| Formula | Space group | System | Method | Remark | Result |
|---|---|---|---|---|---|
| InAlSe2 (indium aluminum selenide) | #12 | fixed InAlS2 cell | GGA-PBEsol | - | N(E) within ~0.2 eV of E_F 0.064 states/eV per atom |
| Ag3Pd intermetallic | #221 | - | r²SCAN | doubtful | N(E) within ~0.2 eV of E_F 0.247 states/eV per atom; ⟨v_F⟩ 9.818 10⁵ m/s |
| InGaTe2 (indium gallium telluride) | #123 | at a pressure of 1.5 GPa | AM05 | doubtful | N(E) within ~0.2 eV of E_F 0.442 states/eV per atom; ⟨v_F⟩ 8.045 10⁵ m/s |
| Ta8Ir | I4/mmm | - | optB88-vdW | - | N(E) within ~0.2 eV of E_F 0.881 states/eV per atom |
| Sn5Ge4Si | #44 | at a pressure of 6 GPa | BLYP | - | N(E) within ~0.2 eV of E_F 0.083 states/eV per atom |
| LaY4 | I4/m | - | GGA-PBEsol | - | N(E) within ~0.2 eV of E_F 1.579 states/eV per atom; arithmetic mean of the Voigt and Reuss shear moduli 22.30 GPa; modulus of elasticity (Hill average) 56.21 GPa; elastic modulus C11 62.30 GPa; elastic modulus C12 24.22 GPa; elastic modulus C13 30.37 GPa |
| MoCu3 | P4/mmm | on the lattice of TaCu3 | HSE | - | N(E) within ~0.2 eV of E_F 0.478 states/eV per atom; ⟨v_F⟩ 5.190 10⁵ m/s |
| SrNiRuGe2 | I-4m2 | - | HISS | - | N(E) within ~0.2 eV of E_F 0.212 states/eV per atom |
| Y2LuAlO (yttrium lutetium aluminum oxide) | #123 | at a pressure of 15 GPa | PBEsol+SOC | - | N(E) within ~0.2 eV of E_F 0.484 states/eV per atom |
| BaMg2PtAu intermetallic | #107 | - | r²SCAN | - | N(E) within ~0.2 eV of E_F 0.404 states/eV per atom; direction-averaged ω_p 4.747 eV; ħω_p,ab 4.412 eV; Drude ħω_p (c-axis component) 5.356 eV; ⟨ρλ⟩ (orientational average) 16.43 10⁻¹⁶ Ω m²; ρλ perpendicular to the c-axis 17.78 10⁻¹⁶ Ω m² |
| WPt5 intermetallic | #189 | at a pressure of 3 GPa | HSE | - | N(E) within ~0.2 eV of E_F 0.791 states/eV per atom |
| Nb2AlC (niobium aluminum carbide) | #166 | - | GGA-PBEsol | - | N(E) within ~0.2 eV of E_F 0.537 states/eV per atom; ⟨v_F⟩ 4.165 10⁵ m/s |
| NaBe4Sb3 (sodium beryllium antimonide) | #166 | - | r2SCAN+rVV10 | - | N(E) within ~0.2 eV of E_F 0.085 states/eV per atom |
| HfPt2Au intermetallic | #139 | biaxially strained by -0.5% in the (001) plane | r²SCAN | - | N(E) within ~0.2 eV of E_F 0.280 states/eV per atom; ⟨v_F⟩ 7.090 10⁵ m/s; strain energy per atom 0.745 meV atom⁻¹; average of the two in-plane principal stresses (tension taken as positive) -1.398 GPa |
| Y2HfAs3 (yttrium hafnium arsenide) | #164 | - | r2SCAN+SOC | - | N(E) within ~0.2 eV of E_F 0.266 states/eV per atom |
| Nb3Hg intermetallic | #223 | - | rMS-RPBEl | - | N(E) within ~0.2 eV of E_F 1.566 states/eV per atom |